Computed values

Calculations on CaNH (R3m, No. 160) with evGW0 from PBE yield an evGW0 direct band gap of 4.64 eV.
Calculations on Mg3BN3 (P63/mmc) with r2SCAN yield an optical dielectric constant of 3.83, a lowest optic-mode frequency ω_opt,min of 53 cm⁻¹, a maximum zone-center phonon frequency with LO-TO splitting of 1848 cm⁻¹ and a width of the negative-permittivity region between 770 and 1250 cm⁻¹ of 0 cm⁻¹.